Calculated properties

* monoclinic Rh7V3 [C2/m]: vdW-DF3-opt2 density of states within about 0.2 eV of the Fermi level 0.853 states/eV per atom